compound; symmetry; system; method; remark; result
ordered Zr₀.₂₅Ti₀.₇₅S₂; P2/m; -; rVV10; -; mean atomic volume 21 A^3/atom
Mn₃N; P6₃22; -; PBEsol+DMFT; -; computed E_g 0.0 eV
SrLa2SnO6; R-3; on the lattice of CaLa2SnO6; SCAN; -; electron band mass 0.62 m_e
BaBiSbO6; P312; on the lattice of BaBiAsO6; mTASK; -; electron band mass 0.79 m_e
Fe4Ni3; I4/mmm; -3.6% uniaxial strain along [001], other dimensions held; DFT-PBEsol; -; magnetization M 1.6 Bohr magnetons per atom
C4Cl6Ge2O4Ru; P21/c; -; r2SCAN+rVV10; -; computed E_g 3.6 eV
Al₂Sn₄Sr₃; C2/m; -; DFT (LDA); -; electronic density of states near the Fermi level (within about 0.2 eV) 0.145 states/eV per atom
HfGeSeTe3; Cmc21; at 2 GPa; rev-vdW-DF2; -; mean atomic volume 27 A^3/atom
AlCd₄Hf₅; P4/mmm; +1.5% biaxial strain in the (001) plane, other dimensions held; DFT-HSE06; -; "electronic density of states near the Fermi level (within about 0.2 eV) 0.733 states/eV per atom; strain energy per atom 6.169 meV per atom; average in-plane normal stress (+ tensile, − compressive) 2.934 GPa"
SrCd2Bi2; P-3m1; -; WC; -; electronic density of states near the Fermi level (within about 0.2 eV) 0.067 states/eV per atom
Al₄CoNiRu₂; P4mm; -; DFT-r2SCAN; -; "lattice constant a 2.942 Å; lattice constant c 11.52 Å; density 7.125 g cm⁻³; average distance from each atom to its closest neighbor 2.512 Å"
K₃NaNb₄O₁₂; Im3̄m; -; DFT-HSE06; -; formation enthalpy -2.6 eV per atom
Au₂CdSe₄Si; I4̄2m; -; SevenNet-0 (machine-learned potential); without LO-TO splitting; highest phonon wavenumber at q = 0 (without LO–TO splitting) 360 cm^-1
FrCsPtH2; P4/mmm; -; DD-r2SCANH; -; computed E_g 2.6 eV
CaGaPbPt₂; P4/nmm; -; DFT-HSE06; -; computed E_g 0.0 eV
Ni₂Pd₃PtSi₃; Amm2; -; PET-OMat-S (machine-learned potential); -; "G_Hill 56.89 GPa; polycrystalline Young's modulus (Hill) 154.4 GPa; Poisson's ratio from the Hill-averaged bulk and shear moduli 0.357; longitudinal sound velocity v_l (polycrystalline) 5.100 km/s; transverse sound velocity v_t of the polycrystalline aggregate 2.406 km/s; θ_D from the mean sound velocity 339.1 K"
VCu3; Fm-3m; -; DFT-PBEsol; -; formation enthalpy 0.1 eV per atom
LuMg₂O₆Sb; R3; -; DFT-r2SCAN; -; formation enthalpy -2.8 eV per atom
MgNi₇; Fm3̄m; -; DFT (LDA); -; magnetization M 0.4 Bohr magnetons per atom
SnO; Pmn21; +5.4% shear strain between [001] and [010]; DFT-r2SCAN; doubtful: the differences between the cells may be largely numerical noise or rounding; electron band mass 0.35 m_e
Bi₃SbSeTe₅; Pm; +1% biaxial strain in the (001) plane; GFN1-xTB (tight binding); -; "strain energy per atom 1.101 meV per atom; average in-plane normal stress (+ tensile, − compressive) 0.601 GPa"
Ge2SeTe; Pmn21; +1.2% biaxial strain in the (010) plane; DFT (LDA); -; reciprocal of the direction-averaged inverse hole effective mass 0.306 m_e
Cd₃Se₂Te₂Zn; Fmm2; P1 order with 67% unlike pairs; DFT-PBEsol; -; mean atomic volume 30 A^3/atom
CCrV; P3̄1m; -; PBEsol+DMFT; -; computed E_g 0.0 eV
Pt2RuNiSi4; Pm; -; LAK; -; electronic density of states near the Fermi level (within about 0.2 eV) 0.330 states/eV per atom
Bi₂SnSr₂; Immm; -; vdW-DF3-opt1; doubtful: it includes the strain energy of another functional's geometry; formation enthalpy -0.7 eV per atom
AgAl₃Mg₄; P4/mmm; -; AM05; -; mean atomic volume 19 A^3/atom
CoIrScSi; F4̄3m; -; DFT-PBEsol; -; computed E_g 0.0 eV
O₈Pb₃SrV₂; Amm2; on the lattice of Ba3SrV2O8; DFT-PBEsol; -; magnetization M 0.1 Bohr magnetons per atom
HfPt₂Se₅Te; Cm; -; r2SCAN+rVV10; -; mean atomic volume 24 A^3/atom
AgCoTi₆; I4/mmm; -; DFT-HSE06; -; B_0 137 GPa
As₈Ga₃Sb₅; Pmm2; -; DFT-r2SCAN; -; electronic density of states near the Fermi level (within about 0.4 eV) 0.367 states/eV per atom